Simulation summary

Q: What does r²SCAN+D3(BJ) give for KSnFI<sub>2</sub> (P2<sub>1</sub>/m, no. 11)?
A: The shortest distance from I to its first shell of neighbours is 3.141 Å and the longest distance from I to its first shell of neighbours is 3.185 Å.

Task: estimate the DFT (r2SCAN) result for TlAuI2 (C2/m).
Answer: shortest distance from I to its first shell of neighbours 2.577 Å and longest distance from I to its first shell of neighbours 2.577 Å